α-cristobalite SiO₂(101) with single silanols (one OH per surface Si) at 4.9 per nm², reaction O-Hf(C5H5)(NMe2)2* + H → O-Hf(C5H5)(NMe2)(NMeCH2)* + H2 (hydrogen abstraction by a radical; following O-H* + HfCp(NMe2)3 → O-Hf(C5H5)(NMe2)2* + HNMe2; the grafted Hf is bonded to one O of the surface), 1.63 nm² supercell; r²SCAN+rVV10 (remark: not checked against measurements); activation energy from the adsorbed state 0.00 eV; transition state energy with respect to the isolated reactants -0.07 eV; reverse reaction barrier relative to the adsorbed product state 0.67 eV; overall activation energy, largest rise from any state to a later one, with desorption included 0.05 eV
H-covered Si(001)-2×1 with unrebonded SB steps, reaction Si2H6(g) + H* → SiH3* + SiH4(g) (exchange with a surface group; the molecule's Si atom gives one of its own H atoms to the leaving group, and takes the surface's) at a surface Si atom at a step's edge, 4.73 nm² cell; HSE06-D3(BJ)//r²SCAN+rVV10 (remark: not checked against measurements); activation energy from the adsorbed state 1.67 eV; transition state energy with respect to the isolated reactants 1.24 eV; reverse reaction barrier relative to the adsorbed product state 1.79 eV; overall activation energy, largest rise from any state to a later one, with desorption included 1.67 eV